First-principles data

With r²SCAN with HSE06 band edges, we obtain for the VB/CdS(0001) interface (remark: this method failed its lab check) a φ_Bn of -0.31 eV and a φ_Bp of 2.47 eV.

Calculations on PdSb2 on AlSb(110) with r²SCAN with HSE06 band edges (remark: this method failed its lab check) yield a φ_Bn of 0.99 eV and a φ_Bp of 0.58 eV.

With r²SCAN with HSE06 band edges, we obtain for the VSi2/InAlP2(001) interface (remark: this method failed a lab check: a barrier's change between two contacts on one III–V crystal; this method failed a lab check: a barrier's change between two nitrides or other such compounds on Si or Ge) a φ_Bn of 1.23 eV and a φ_Bp of 1.00 eV.

With r²SCAN with HSE06 band edges, we obtain for the Au2Bi/AlGaN2(0001) interface (remark: this method failed its lab check) a φ_Bn of 1.55 eV and a φ_Bp of 2.64 eV.

With r²SCAN with HSE06 band edges, we obtain for the Zr/3C-SiC(001) interface (remark: this method failed its lab check) a φ_Bn of 0.29 eV and a φ_Bp of 1.93 eV.

Calculations on the ScRh/diamond(001) interface with r²SCAN with HSE06 band edges (remark: this method failed its lab check) yield a φ_Bn of 4.49 eV and a φ_Bp of 0.81 eV.

Calculations on the Ta2B/GaN(10-10) interface with r²SCAN with HSE06 band edges (remark: this method failed its lab check) yield a φ_Bn of 0.37 eV and a φ_Bp of 2.78 eV.

With r²SCAN+rVV10 with HSE06 band edges, we obtain for the Ni(111)/Sr-terminated SrHfO3(101) interface a φ_Bn of 2.73 eV.

Calculations on the MoIr/AlP(001) interface with r²SCAN with HSE06 band edges (remark: this method failed its lab check) yield a φ_Bn of 0.80 eV and a φ_Bp of 1.46 eV.

Calculations on the IrGa/Ge(001) interface with r²SCAN with HSE06 band edges (remark: this method failed its lab check) yield a φ_Bn of 0.62 eV and a φ_Bp of 0.04 eV.

Calculations on Fm-3m NiSi2(110) on Ia-3 Lu2O3(110) with r²SCAN+rVV10 with HSE06 band edges (remark: this method failed a lab check: a barrier's change between two metals on one substrate) yield a φ_Bn of 1.90 eV and a φ_Bp of 3.81 eV.

Calculations on the Ti5Si3/CdS(0001) interface with r²SCAN with HSE06 band edges (remark: this method failed a lab check: a barrier's change between two contacts on one III–V crystal; this method failed a lab check: a barrier's change between two nitrides or other such compounds on Si or Ge) yield a φ_Bn of -0.84 eV and a φ_Bp of 3.01 eV.

With r²SCAN+rVV10 with HSE06 band edges, we obtain for WC-type MoP(0001)/hexagonal BaNiO3(10-10) (remark: this method failed a lab check: a barrier's change between two metals on one substrate) a φ_Bn of 0.43 eV and a φ_Bp of 2.77 eV.

Calculations on hexagonal Hf(0001)/hexagonal MoSe2(0001) with r²SCAN+rVV10 with HSE06 band edges (remark: this method failed a lab check: a barrier's change between two metals on one substrate) yield a φ_Bn of 0.56 eV and a φ_Bp of 0.84 eV.

Calculations on the Ni3Al/Si(111) interface with r²SCAN with HSE06 band edges (remark: this method failed its lab check) yield a φ_Bn of 0.57 eV and a φ_Bp of 0.55 eV.

With r²SCAN+rVV10 with HSE06 band edges, we obtain for Imma BaAg2(011) on P63mc BeO(10-10) (remark: this method failed a lab check: a barrier's change between two metals on one substrate) a φ_Bn of 4.07 eV and a φ_Bp of 5.53 eV.

Calculations on cubic LaCd(100)/defect chalcopyrite ZnAl2Te4(100) with r²SCAN+rVV10 with HSE06 band edges (remark: this method failed a lab check: a barrier's change between two metals on one substrate) yield a φ_Bn of 0.83 eV and a φ_Bp of 1.36 eV.

With r²SCAN with HSE06 band edges, we obtain for ScNiGa2 on AlGaAs2(001) (remark: this method failed its lab check) a φ_Bn of 0.57 eV and a φ_Bp of 1.17 eV.

Calculations on the TiB2/AlGaN2(10-10) interface with r²SCAN with HSE06 band edges (remark: this method failed its lab check) yield a φ_Bn of 1.83 eV and a φ_Bp of 2.35 eV.

With r²SCAN+rVV10 with HSE06 band edges, we obtain for Ag(001) on LaAlO3(10−14) (rhombohedral perovskite structure) a φ_Bn of 1.51 eV.

Calculations on ZrNi on InP(001) with r²SCAN with HSE06 band edges (remark: this method failed its lab check) yield a φ_Bn of 0.40 eV and a φ_Bp of 0.93 eV.

Calculations on SiGe with an a-ZrO1.45N0.36 overlayer with r²SCAN with hybrid band edges (remark: a learned potential made the glass; this method failed its lab check) yield a conduction band discontinuity ΔE_c (positive if higher in ZrO1.45N0.36) of 1.095 eV and a valence band discontinuity ΔE_v (positive if higher in SiGe) of 2.163 eV.

With r²SCAN+rVV10 with HSE06 band edges, we obtain for monoclinic MoO2(10-1)/trigonal BaMg2P2(0001) (remark: this method failed a lab check: a barrier's change between two metals on one substrate) a φ_Bn of 1.36 eV and a φ_Bp of 0.39 eV.

Calculations on Zn(10-10)/MoSe2 monolayer with r²SCAN+rVV10 with HSE06 band edges (remark: this method failed a lab check: a barrier's change between two contacts, against spectra) yield a φ_Bn of 0.713 eV and a φ_Bp of 1.092 eV.

With r²SCAN with HSE06 band edges, we obtain for the Ru/ZnTe(110) interface (remark: this method failed a lab check: a barrier's change between two contacts on one III–V crystal; this method failed a lab check: a barrier's change between two nitrides or other such compounds on Si or Ge) a φ_Bn of 1.33 eV and a φ_Bp of 0.63 eV.

With r²SCAN+rVV10 with HSE06 band edges, we obtain for tetragonal VNi3(101)/rock-salt MgO(100) (remark: this method failed a lab check: a barrier's change between two metals on one substrate) a φ_Bn of 2.21 eV and a φ_Bp of 4.48 eV.

With HSE06, we obtain for the WSi2(110)/Si(001) interface (remark: an idealized interface; the same calculation in r2SCAN failed its lab check) an electron Schottky barrier height of 0.83 eV and a p-type SBH of 0.32 eV.

With r²SCAN with HSE06 band edges, we obtain for the MoNi4/CdTe(001) interface (remark: this method failed its lab check) a φ_Bn of 0.42 eV and a φ_Bp of 0.82 eV.

With r²SCAN+rVV10 with HSE06 band edges, we obtain for the Pd(001)/quartz-structured GeO2(0001) interface a φ_Bn of 0.53 eV.

With r²SCAN with HSE06 band edges, we obtain for Pt2Si on 3C-SiC(001) (remark: this method failed its lab check) a φ_Bn of 0.45 eV and a φ_Bp of 1.77 eV. Experiment gives Pt2Si on SiC (α) a Schottky barrier for electrons of 1.26 eV (n-type, polycrystalline silicide contact).

With r²SCAN+rVV10 with HSE06 band edges, we obtain for orthorhombic TiSi(001)/tetragonal InGaP2(100) [zincblende (110)] (remark: this method failed a lab check: a barrier's change between two metals on one substrate) a φ_Bn of 0.80 eV and a φ_Bp of 0.99 eV.

With HSE06, we obtain for Mo(110)/4H-SiC(0001) contact with Cl on an interstitial site at the interface (1.22×10¹⁴/cm²) (remark: another sort of site lies lower; the cell has a built-in field; an idealized interface; the same calculation in r2SCAN failed its lab check on Si and Ge) an electron Schottky barrier height of 1.55 eV and a p-type SBH of 1.59 eV.